DFT results

We ran r²SCAN, from the Fermi surface on CaCu4As2 (R-3m, #166) and found that its mean plasma frequency in r2SCAN is 3.18 eV. We ran r²SCAN, from the Fermi surface on SbTe2 (P-3m1, #164) and found that its mean plasma frequency in r2SCAN is 7.51 eV.